DFT results

When LaCeSiI [P3m1, no. 156] is calculated with r2SCAN, the volume is 33 Å³ per atom.
When K4NO4(NO3) [Cm] is calculated with r2SCAN, the density is 2.45 g/cm³, the energy above competing phases is 34 meV/atom and the cohesive energy is 3.61 eV/atom.